tin monoarsenide in I4mm, neutral arsenic-on-tin antisite defect, Sn-rich limit, 32-atom supercell by optB86b-vdW (remark: doubtful: it includes the strain energy of another functional's geometry) -> formation energy 0.71 eV
Pb3Sn3SeTe5 in P2/m, neutral tin-site vacancy (next to 1 Se and 5 Te), 24-atom host supercell, chemical potentials taken from the elemental phases by r2SCAN+rVV10 (remark: doubtful: it includes the strain energy of another functional's geometry) -> formation energy 0.92 eV
RbNaPtF6 in P312, neutral fluorine-site vacancy, 27-atom host supercell, chemical potentials taken from the elemental phases by SevenNet-0 (machine-learned potential) -> formation energy 2.48 eV
face-centered cubic aluminium, neutral oxygen at an interstitial site, 27-atom host supercell, chemical potentials taken from the elemental phases by DFT (LDA) (remark: doubtful: it includes the strain energy of another functional's geometry) -> formation energy -4.06 eV
Sn5GeSe6 in C2/m, neutral tin-on-selenium antisite defect (site 1 of 2), 36-atom host supercell, chemical potentials taken from the elemental phases by DFT-HSE06 (remark: doubtful: it includes the strain energy of another functional's geometry) -> formation energy 1.65 eV
MgZn2S3 in P31m, neutral sulfur-site vacancy (next to 2 Mg and 2 Zn), 36-atom host supercell, chemical potentials taken from the elemental phases by AM05 (remark: doubtful: it includes the strain energy of another functional's geometry) -> formation energy 3.60 eV
lanthanum(III) phosphate in P6222, neutral interstitial oxygen, 36-atom host supercell, chemical potentials taken from the elemental phases by DFT-r2SCAN -> formation energy 1.84 eV
V5GaGe2 in C2/c, neutral Ge-on-V antisite (6-fold site), 32-atom cell, from the pure elements by DFT-HSE06 (remark: doubtful: it includes the strain energy of another functional's geometry) -> formation energy 1.80 eV
Sr2Ir3CuGa4 in P-4m2, neutral boron at an interstitial site, 30-atom host supercell, chemical potentials taken from the elemental phases by DFT-HSE06 (remark: doubtful: it includes the strain energy of another functional's geometry) -> formation energy 0.69 eV
NbW2Mo5 in I4/mmm, neutral molybdenum-site vacancy (next to 2 Mo, 2 Nb and 4 W), 32-atom host supercell, chemical potentials taken from the elemental phases by r2SCAN+SOC (remark: doubtful: it includes the strain energy of another functional's geometry) -> formation energy 3.61 eV
K3Cu3As2 in R-3m, neutral K vacancy (14-fold site), 32-atom cell, from the pure elements by DFT-HSE06 (remark: doubtful: it includes the strain energy of another functional's geometry) -> formation energy 2.07 eV
Ga2Al2P3Sb in P3m1, neutral Sb vacancy, 32-atom cell, from the pure elements by r2SCAN+D4 (remark: doubtful) -> formation energy 2.21 eV